Simulation summary

With r2SCAN+rVV10 and r2SCAN, we obtain for HfAg2BaSe4 in I222, orthorhombic (remark: signs depend on the cell's orientation) a piezoelectric constant d14 of 11.7 pC/N, a piezoelectric constant d25 of 46.3 pC/N and a piezoelectric constant d36 of 10.5 pC/N.
Calculations on SnZnBaF6 in P3, trigonal with DFT-r2SCAN yield an ε(0) of 34.
Calculations on Ba3ZnTa2O9 in P-3m1 with DFT-r2SCAN yield a ΔHf of -3.1 eV per atom.
Calculations on PtK3H5 in P4/mbm, tetragonal with DFT-r2SCAN yield a Fröhlich coupling constant α for electrons of 5.18, a binding energy of the electron polaron of 186 meV, a hole Fröhlich coupling constant of 6.49 and an effective LO phonon energy ħω_LO of 33 meV.
With DFT-r2SCAN, we obtain for ZrTaP3O12 in R3c, rhombohedral a 11 component of the elastic stiffness tensor in Voigt notation of 217 GPa, a 12 component of the elastic stiffness tensor in Voigt notation of 110 GPa, a 13 component of the elastic stiffness tensor in Voigt notation of 89.9 GPa, a 33 component of the elastic stiffness tensor in Voigt notation of 78.9 GPa, a 44 component of the elastic stiffness tensor in Voigt notation of 55.3 GPa and a 14 component of the elastic stiffness tensor in Voigt notation of -14.9 GPa.
Calculations on Pb8InRb5 in R-3m, rhombohedral with r2SCAN + SOC (remark: The undoped crystal's own electrons and holes change the coefficient by 10 μV/K or more up to 10¹⁹ per cm³ at 600 K and up to 10²⁰ at 900 K, and the second set's often at heavier doping and lower temperature too. Those values hang on the gap, and on giving electrons and holes the same relaxation time. r2SCAN usually makes a gap too narrow. HSE06 gives these bands a gap of 0.51 eV) yield an intrinsic conductivity per unit relaxation time (σ/τ) at T = 300 K of 0.0027 ×10¹⁸ per Ω m s, an intrinsic conductivity per unit relaxation time (σ/τ) at T = 600 K of 0.33 ×10¹⁸ per Ω m s and an intrinsic conductivity per unit relaxation time (σ/τ) at T = 900 K of 1.9 ×10¹⁸ per Ω m s.
With HSE06 + SOC, we obtain for hole carriers in MgY2F8 in C2/m, monoclinic (remark: The holes are so heavy that they may hop rather than move in bands, which the calculation assumes) a thermopower S with 1e+18 carriers/cm³ at 600 K of 844 μV K⁻¹, a thermopower S with 1e+19 carriers/cm³ at 600 K of 646 μV K⁻¹, a thermopower S with 1e+20 carriers/cm³ at 600 K of 447 μV K⁻¹ and a thermopower S with 1e+21 carriers/cm³ at 600 K of 247 μV K⁻¹.
With DFT-r2SCAN, we obtain for Sc2Ca2Si2O in I4/mmm, tetragonal a √⟨u_c²⟩ of O at 298 K of 0.104 Å and a r.m.s. amplitude of thermal vibration of O transverse to the c-axis at T = 298 K of 0.068 Å.
Calculations on AlAgSiS4 in I-4, tetragonal with DFT-r2SCAN yield a Kurtz–Perry effective second-harmonic generation coefficient dKP of 7.68 pm/V, a d_max for E(2ω) ∥ E(ω) of 10.5 pm/V and a nonlinear optical Miller delta δM of 0.125 pm/V.
Calculations on Cr3K2Cl2F6 in P2_1/c, monoclinic with r2SCAN+U and HSE06 yield a maximum polar-mode LO frequency ωLO of 568 cm-1.
Calculations on conduction-band electrons in RhScSr3O6 in R-3c, rhombohedral with HSE06 + SOC yield a thermopower S with 1e+18 carriers/cm³ at 900 K of -863 μV K⁻¹, a thermopower S with 1e+19 carriers/cm³ at 900 K of -665 μV K⁻¹, a thermopower S with 1e+20 carriers/cm³ at 900 K of -466 μV K⁻¹ and a thermopower S with 1e+21 carriers/cm³ at 900 K of -268 μV K⁻¹.
With DFT-r2SCAN, we obtain for orthorhombic Nb2BaO6 in C222_1, orthorhombic an rms vibrational amplitude of barium along a single axis at T = 0 K of 0.040 Å, an rms vibrational amplitude of niobium along a single axis at T = 0 K of 0.034 Å and an rms vibrational amplitude of oxygen along a single axis at T = 0 K of 0.058 Å.
With r2SCAN+rVV10, we obtain for BaSr2CaSb2O in I4mm (at 600 K) a 50% quantile of the κL-weighted phonon frequency distribution for a 100 nm grain size of 48 cm-1 and a 90% quantile of the κL-weighted phonon frequency distribution for a 100 nm grain size of 148 cm-1.
With HSE06 + SOC, we obtain for hole carriers in Ti3O3N2 in Cm, monoclinic a thermopower S with 1e+18 carriers/cm³ at 600 K of 748 μV K⁻¹, a thermopower S with 1e+19 carriers/cm³ at 600 K of 550 μV K⁻¹, a thermopower S with 1e+20 carriers/cm³ at 600 K of 356 μV K⁻¹ and a thermopower S with 1e+21 carriers/cm³ at 600 K of 184 μV K⁻¹.
Calculations on MgBa2SbAs in Cmc2_1, orthorhombic (T = 600 K) with r2SCAN+rVV10 yield a wavenumber below which vibrational modes carry 50% of the heat current of 28 cm-1 and a wavenumber below which vibrational modes carry 90% of the heat current of 75 cm-1.
Calculations on Ca2W3O8 in Cm with HSE06 + SOC yield a σ/τ (undoped, best-conducting axis, 900 K) of 0.00018 ×10¹⁸ per Ω m s, an undoped σ/τ along the second-best conducting axis at 900 K of 3e-05 ×10¹⁸ per Ω m s and a σ/τ (no doping, third principal direction, T = 900 K) of 6.1e-06 ×10¹⁸ per Ω m s.
With r2SCAN+U and HSE06, we obtain for Al2Co3Si3O12 in Ia-3d, cubic a maximum polar-mode LO frequency ωLO of 1036 cm-1.
With DFT-r2SCAN, we obtain for orthorhombic BeSiN2 in Pna2_1, orthorhombic (remark: signs depend on the cell's orientation) a piezoelectric constant e15 of 0.00 C/m², a piezoelectric constant e24 of 0.00 C/m², a piezoelectric constant e31 of -0.15 C/m², a piezoelectric constant e32 of -0.16 C/m² and a piezoelectric constant e33 of 0.39 C/m².
With r2SCAN + SOC, we obtain for hole carriers in Ga2TeSe4 in I4/m, tetragonal a thermopower S with 1e+18 carriers/cm³ at 300 K of 571 μV K⁻¹, a thermopower S with 1e+19 carriers/cm³ at 300 K of 374 μV K⁻¹, a thermopower S with 1e+20 carriers/cm³ at 300 K of 187 μV K⁻¹ and a thermopower S with 1e+21 carriers/cm³ at 300 K of 73 μV K⁻¹.
Calculations on BaMo2O16P4 in P2_1/c, monoclinic with r2SCAN+U yield a highest phonon frequency ω_max of 1294 cm-1, a zone-center wavenumber νLO of the highest longitudinal mode of 1293 cm-1, a ⟨ωph⟩ of 493 cm-1, a Debye temperature from the mean phonon frequency of 945 K, a maximum phonon gap width Δω_max of 170 cm-1 and a zero-point vibrational energy of 91.6 meV/atom.
Calculations on BiCuOSe in P4/nmm with DFT-r2SCAN yield a mean onsite force constant of the bismuth atoms of 124 N/m, a mean onsite force constant of the copper atoms of 38 N/m, a mean onsite force constant of the oxygen atoms of 119 N/m and a mean onsite force constant of the selenium atoms of 90 N/m.
Calculations on CeTl2Br5 in Pnma, orthorhombic with r2SCAN+U yield a calculated min. direct gap of 1.97 eV and a calculated Eg^SOC of 1.90 eV.
With DFT-r2SCAN, we obtain for Nb2O3 in C2/c, monoclinic an rms vibrational amplitude of niobium along a single axis at T = 298 K of 0.050 Å and an rms vibrational amplitude of oxygen along a single axis at T = 298 K of 0.067 Å.
Calculations on orthorhombic perovskite ZrCaS3 with DFT-r2SCAN yield a mean phonon frequency ⟨ω⟩ for Ca atoms of 155 cm-1, a mean phonon frequency ⟨ω⟩ for Zr atoms of 155 cm-1 and a mean phonon frequency ⟨ω⟩ for S atoms of 223 cm-1.